r²SCAN with half a core hole predicts that an O atom (neighbours Zn at 1.84 Å (which has 3 O), Ga at 1.89 Å (5 O), Zn at 1.92 Å (4 O)) in amorphous InGaZnO4 (cooled at 270 K/ps) (defect-free, quenched sample 2, 1 eV broadening, energy scale calibrated to ZnO's measured peak) (remark: such values missed their lab check; a learned potential made the glass) has an E_onset (O K-edge, σ = 0.25 Mb) of 531.79 eV, a centroid energy of the O K-edge absorption spectrum between 528 and 548 eV of 539.47 eV, a location of the 1st of 4 maxima in the O K-edge absorption cross-section of 534.9 eV, a photon energy of O K-edge absorption peak 2 of 4 of 541.4 eV, an O K-edge absorption peak energy (3rd of 4 peaks) of 542.9 eV and an O K-edge XANES peak energy (peak 4 of 4) of 545.3 eV.